Calculated properties

H-saturated Si(100)-(2×1) dimer surface, one H per dimer atom, reaction Si-H* + BCl3 → Si-BCl2* + HCl (ligand exchange on a hydrogen-ended surface), 1.18 nm² cell
functional: ωB97M-V//r²SCAN+rVV10
remark: not checked against measurements
activation energy from the adsorbed state: 1.74 eV
transition state energy with respect to the isolated reactants: 1.42 eV
E_a,rev (from adsorbed products): 1.07 eV
E_a,overall incl. desorption (largest energy increase from any state to a later one): 1.74 eV

amorphous SiO₂ with 4.1×10¹⁴ OH/cm², reaction O-H* + HBpin → O-B(pin)* + H2 (HBpin = pinacolborane), 1.45 nm² cell
functional: HSE06-D3(BJ)//r²SCAN+rVV10
remark: r2SCAN+rVV10 missed its lab check on barriers; one patch of a glass that a learned potential made; the slab has a lower form
activation barrier from the adsorbed state: 1.38 eV
TS energy relative to separated reactants: 0.31 eV

Si0.5Ge0.5(100)-(2×1), with one H on each dimer atom, etch step (*Ge)2(*GeH)SiH + H2O(g) → (*Ge)2SiH(OH) + *GeH2 (H2O breaking the Si-Ge dimer bond), at a site where one Si atom starts bonded to H at 1.49, Ge at 2.38, Ge at 2.39, Ge at 2.44 Å, 1.22 nm² cell
functional: HSE06-D3(BJ)//r²SCAN+rVV10
remark: r2SCAN+rVV10 missed its lab check on barriers; one random arrangement of the alloy
activation energy from the adsorbed state: 1.17 eV
TS energy relative to separated reactants: 1.01 eV
activation energy of the reverse reaction: 1.60 eV
overall barrier height, max(E_j − E_i) for state j after state i: 1.17 eV

amorphous Si3N4 with 4.3 NH2 and 4.3 NH per nm², reaction N-H* + Ru(dmpd)2 → N-Ru(dmpd)* + Hdmpd (Ru(dmpd)2 = bis(2,4-dimethylpentadienyl)ruthenium), 1.16 nm² cell
functional: r²SCAN+rVV10
remark: this method missed its lab check on barriers; its edge-sharing tetrahedra may be unusually reactive; one patch of a glass that a learned potential made; the slab has a lower form
activation barrier from the adsorbed state: 1.18 eV
TS energy relative to separated reactants: 0.29 eV

bare HfO₂(1̄11) slab of the monoclinic polymorph, reaction SiMe3(NMe2) → SiMe3* + NMe2* (dissociative adsorption), 1.31 nm² cell
functional: ωB97M-V//r²SCAN+rVV10
remark: r2SCAN+rVV10 missed its lab check on barriers
activation energy from the adsorbed state: 0.44 eV
transition state energy with respect to the isolated reactants: -1.07 eV
activation energy of the reverse reaction: 0.51 eV
overall kinetic barrier (largest cumulative energy climb between any state and a later one): 0.44 eV